Computed values

Compound & Symmetry & Functional & P-type doping limit above the valence-band top [eV] & N-type doping limit below the conduction-band bottom [eV] \\
\hline
RbLaSe$_2$ & R$\bar{3}$m & the study of doping limits (r2SCAN+rVV10, against HSE06's band edges) & 0.40 & -0.36 \\
BiCu$_7$Sc$_6$O$_{14}$ & R$\bar{3}$ & the study of doping limits (r2SCAN, against HSE06's band edges) & 0.20 & 2.05 \\
ordered Sn$_{0.125}$Si$_{0.875}$ & P6$_3$mc & the study of doping limits (r2SCAN+rVV10, against HSE06's band edges) & -1.52 & -1.05 \\
TlPO$_4$ & I4$_1$/amd & the study of doping limits (r2SCAN+rVV10, against HSE06's band edges) & 0.74 & -0.30 \\